[HSE06 on r²SCAN geometries] amorphous InGaZnO4 of low density (4.75 g/cm³), O atom (bonded to 1 In, 1 Ga and 1 Zn; 3.62 Å from the defect) at interstitial H (charge -1; as H on metal; nearest metals In at 1.8 Å, Ga at 3.0 Å, Ga at 3.0 Å, In at 3.0 Å and Zn at 3.1 Å) (remark: such values missed their lab check; a learned potential made the glass; usually not the lowest form at this charge): ¹⁷O quadrupolar coupling constant C_Q = -4.58 MHz